Computed values

1. Hf2NbN3 in P-3m1, No. 164: PBE ρ_calc 11.96 g/cc, avg. NN distance r_NN 2.233 Å, unit-cell parameter a 3.188 Å, lattice constant c 7.756 Å, average Hf-site bond length (6 nearest neighbors) 2.246 Å
2. Cu3PS3 in R3c, No. 161: r²SCAN ρ_calc 4.333 g/cc, avg. NN distance r_NN 2.192 Å, unit-cell parameter a 10.06 Å, lattice constant c 8.329 Å, average Cu-site bond length (3 nearest neighbors) 2.247 Å
3. CsHfBr3 in P63/mmc: PBEsol ρ_calc 5.861 g/cc, avg. NN distance r_NN 2.920 Å, unit-cell parameter a 7.985 Å, lattice constant c 5.656 Å, average Hf-site bond length (8 nearest neighbors) 2.767 Å
4. Li3SnC2 in Imm2, No. 44: PBE ρ_calc 2.603 g/cc, avg. NN distance r_NN 1.939 Å, unit-cell parameter a 4.202 Å, b-axis lattice constant 5.717 Å, lattice constant c 17.37 Å, average distance from the Sn site to the atoms in its nearest-neighbour shell 1.989 Å
5. AsSbSeTe2 in Imm2, No. 44: r²SCAN ρ_calc 6.185 g/cc, avg. NN distance r_NN 2.844 Å, unit-cell parameter a 4.098 Å, b-axis lattice constant 6.152 Å, lattice constant c 22.61 Å, average As-site bond length (6 nearest neighbors) 3.008 Å
6. NaCdSb in P4/nmm: PBEsol ρ_calc 5.306 g/cc, avg. NN distance r_NN 3.018 Å, unit-cell parameter a 4.594 Å, lattice constant c 7.628 Å, average Na-site bond length (9 nearest neighbors) 3.387 Å
7. WAsBr in P-6m2, No. 187: rev-vdW-DF2 ρ_calc 9.443 g/cc, avg. NN distance r_NN 2.640 Å, unit-cell parameter a 3.148 Å, lattice constant c 13.88 Å, average W-site bond length (6 nearest neighbors) 2.640 Å
8. WMoS4 in P-6m2, No. 187: rVV10 ρ_calc 6.080 g/cc, avg. NN distance r_NN 2.438 Å, unit-cell parameter a 3.214 Å, lattice constant c 12.45 Å, average S-site bond length (3 nearest neighbors) 2.438 Å
9. Rb2CO3 in P63/mcm: r²SCAN ρ_calc 3.713 g/cc, avg. NN distance r_NN 1.838 Å, unit-cell parameter a 5.756 Å, lattice constant c 7.200 Å, average Rb-site bond length (6 nearest neighbors) 2.914 Å; vs expt.: Rb2CO3 (P21/c): density 3.47 g/cm³
10. CaNa2ZrS4 in Pc: PBEsol ρ_calc 3.040 g/cc, avg. NN distance r_NN 2.598 Å, unit-cell parameter a 6.949 Å, b-axis lattice constant 7.658 Å, lattice constant c 6.569 Å, conventional unit cell angle β 107.3 degrees
11. Cs6OI4 in R-3c, No. 167: PBEsol ρ_calc 4.149 g/cc, avg. NN distance r_NN 3.213 Å, unit-cell parameter a 14.18 Å, lattice constant c 18.22 Å, average distance from the I site to the atoms in its nearest-neighbour shell 3.892 Å
12. Lu2GaAlO6 in C2/m, No. 12: LDA ρ_calc 8.576 g/cc, avg. NN distance r_NN 1.954 Å, unit-cell parameter a 11.27 Å, b-axis lattice constant 3.120 Å, lattice constant c 5.987 Å, conventional unit cell angle β 92.95 degrees
13. K4Sb3 in Cmcm, No. 63: PBE ρ_calc 2.990 g/cc, avg. NN distance r_NN 3.300 Å, unit-cell parameter a 5.440 Å, b-axis lattice constant 12.49 Å, lattice constant c 17.05 Å, average distance from the Sb site to the atoms in its nearest-neighbour shell 2.827 Å
14. CaAg4Sb2 in R-3m, No. 166: PBE ρ_calc 7.471 g/cc, avg. NN distance r_NN 2.896 Å, unit-cell parameter a 4.756 Å, lattice constant c 24.34 Å, average Sb-site bond length (10 nearest neighbors) 3.082 Å
15. NaBiH6 in R-3, No. 148, (0001) biaxial strain, ε = -0.75%: PBE ρ_calc 3.581 g/cc, avg. NN distance r_NN 1.961 Å, shortest bond length from Bi to its first coordination sphere 1.914 Å, longest Bi–neighbour distance in the first coordination sphere 1.914 Å
16. Li2Zn in R3m, No. 160: PBE ρ_calc 2.657 g/cc, avg. NN distance r_NN 2.797 Å, unit-cell parameter a 2.847 Å, average Zn-site bond length (12 nearest neighbors) 2.822 Å
17. HfSiO4 in Pmma, No. 51: r²SCAN ρ_calc 3.315 g/cc, avg. NN distance r_NN 1.714 Å, unit-cell parameter a 5.536 Å, b-axis lattice constant 5.893 Å, lattice constant c 8.311 Å, average Hf-site bond length (4 nearest neighbors) 1.920 Å; vs expt.: HfSiO4 (hafnon (zircon type), I41/amd): density 6.97 g/cm³
18. Li2NbBiO6 in R3, R3 order with 23% unlike pairs: PBEsol ρ_calc 5.784 g/cc, avg. NN distance r_NN 1.929 Å, unit-cell parameter a 5.278 Å, lattice constant c 29.40 Å
19. Rb2BiNbO6 in Fm-3m: r²SCAN ρ_calc 6.725 g/cc, avg. NN distance r_NN 2.195 Å, unit-cell parameter a 8.251 Å, average Bi-site bond length (6 nearest neighbors) 2.128 Å
20. Mg4SSe3 in Cm, Cm order with 42% unlike pairs: PBEsol ρ_calc 3.018 g/cc, avg. NN distance r_NN 2.511 Å
21. HfSiCSn in Pmm2, No. 25: rev-vdW-DF2 ρ_calc 7.670 g/cc, avg. NN distance r_NN 2.176 Å, unit-cell parameter a 3.046 Å, b-axis lattice constant 3.221 Å, lattice constant c 7.441 Å, average Hf-site bond length (6 nearest neighbors) 2.954 Å
22. half-Heusler MgPtSb: PBE ρ_calc 8.847 g/cc, avg. NN distance r_NN 2.750 Å, unit-cell parameter a 6.351 Å, average Mg-site bond length (4 nearest neighbors) 2.750 Å; vs expt.: a = 6.263 Å (filled zincblende type)
23. InNbO4 in Cmmm, No. 65: PBEsol ρ_calc 6.099 g/cc, avg. NN distance r_NN 2.001 Å, unit-cell parameter a 6.763 Å, b-axis lattice constant 6.980 Å, lattice constant c 3.135 Å, average In-site bond length (6 nearest neighbors) 2.155 Å
24. SrZrCO in P3m1, No. 156: PBEsol ρ_calc 4.616 g/cc, avg. NN distance r_NN 2.153 Å, unit-cell parameter a 3.781 Å, lattice constant c 6.010 Å, average Zr-site bond length (4 nearest neighbors) 2.177 Å
25. KBiHf2O6 in P4/mmm, No. 123: PBEsol ρ_calc 8.584 g/cc, avg. NN distance r_NN 2.196 Å, unit-cell parameter a 4.073 Å, lattice constant c 8.174 Å, average Bi-site bond length (12 nearest neighbors) 2.769 Å
26. hcp Tc in P63/mmc: PBEsol ρ_calc 11.64 g/cc, avg. NN distance r_NN 2.684 Å, unit-cell parameter a 2.722 Å, lattice constant c 4.352 Å, average Tc-site bond length (6 nearest neighbors) 2.684 Å; vs expt.: density 11.48 g/cm³ (hcp), a = 2.735, c = 4.388 Å (hcp, 99Tc isotope)
27. alpha′-Ag3In in Pm-3m, No. 221, (110) biaxial strain, ε = +1%: PBEsol ρ_calc 10.16 g/cc, avg. NN distance r_NN 2.901 Å, shortest bond length from Ag to its first coordination sphere 2.901 Å, longest Ag–neighbour distance in the first coordination sphere 2.955 Å, lattice strain perpendicular to the (110) planes -0.853 %
28. Hf2ZrSiO8 in Cmmm, No. 65: r²SCAN ρ_calc 7.428 g/cc, avg. NN distance r_NN 1.920 Å, unit-cell parameter a 6.575 Å, b-axis lattice constant 6.612 Å, lattice constant c 6.215 Å, average Si-site bond length (6 nearest neighbors) 1.830 Å
29. AgGaAl in R-3m, No. 166: PBEsol ρ_calc 6.110 g/cc, avg. NN distance r_NN 2.612 Å, unit-cell parameter a 4.288 Å, lattice constant c 20.95 Å, average Ag-site bond length (8 nearest neighbors) 2.623 Å
30. HfTiN2 in P4/mmm, No. 123: r²SCAN ρ_calc 9.928 g/cc, avg. NN distance r_NN 2.198 Å, unit-cell parameter a 3.111 Å, lattice constant c 4.396 Å, average Ti-site bond length (6 nearest neighbors) 2.199 Å
31. LuTaO4 in Cmmm, No. 65: PBEsol ρ_calc 9.254 g/cc, avg. NN distance r_NN 2.012 Å, lattice constant c 3.177 Å; vs expt.: LuTaO4 (phase not stated): density 9.75 g/cm³
32. WReS4 in P-6m2, No. 187: rev-vdW-DF2 ρ_calc 7.737 g/cc, avg. NN distance r_NN 2.410 Å, unit-cell parameter a 3.181 Å, lattice constant c 12.20 Å, average S-site bond length (3 nearest neighbors) 2.410 Å